Compound	Method	Reactant Se-H distance to the leaving group [Å]	Total WMBO to the leaving ligand	Relaxed bond force constant k_relaxed for the bond that dissociates [N/m]	net Bader charge on the leaving group in the reactant [e]	Electronic bond dissociation energy without fragment relaxation [kJ/mol]
gas-phase reaction SeHCl → SeCl + H	PBE0-D3(BJ)	1.469	0.97	340	-0.08	315